{"compound": "ScGe", "space_group": "Cmcm, #63", "method": "WC", "DOS near E_F (about ±0.2 eV) [states/eV per atom]": 0.519, "mean magnitude of the group velocity on the Fermi surface [10⁵ m/s]": 4.357}
{"compound": "2H-WSe2", "space_group": "P6_3/mmc, #194", "system": "uniaxial [11-20] strain of +1.5%", "method": "GFN1-xTB (tight binding)", "strain energy [meV/atom]": 2.253, "uniaxial stress (+ tensile, − compressive) [GPa]": 2.486}
{"compound": "Mo2W2Te5Se3", "space_group": "Pm, #6", "method": "r2SCAN+rVV10", "avg. distance from Se to its 3 NNs [angstrom]": 2.540, "avg. distance from Te to its 3 NNs [angstrom]": 2.718}
{"compound": "CrCoF6", "space_group": "R-3, #148", "method": "PET-OMat-S (machine-learned potential)", "remark": "not the ground state; without LO-TO splitting", "top zone-centre optical mode [cm^-1]": 699}
{"compound": "TiSnO3", "space_group": "P2_1/m, #11", "method": "r2SCAN", "remark": "doubtful: two programs disagree under PBEsol", "lattice thermal conductivity (κ_xx + κ_yy + κ_zz)/3 at room temperature [W/(m·K)]": 4.064, "average κ_L at room temperature (isotopically pure) [W/(m·K)]": 4.093}
{"compound": "AlB2", "space_group": "P6/mmm", "method": "HSE06", "lowest ω_opt(Γ) (< 0 if imaginary) [cm^-1]": 300.9}
{"compound": "Zn2Y6Ga3Si", "space_group": "I4mm", "method": "HSE12+SOC", "theoretical band gap E_g [eV]": 0.0}
{"compound": "AlGaInSbP4", "space_group": "Pm, #6", "method": "LDA", "volume [Å³ per atom]": 22}